{"compound": "Ni3 W1 Zn2(101) surface", "space_group": "No. 123", "system": "5.1 Å film", "method": "hybrid DFT (HSE06)", "density of states within about 0.2 eV of the Fermi level [states/eV per atom]": 0.538}
{"compound": "Ni1 Ru1 Si1(100) surface", "space_group": "No. 62", "system": "8.2 Å film", "method": "DFT (LDA)", "density of states within about 0.2 eV of the Fermi level [states/eV per atom]": 1.092}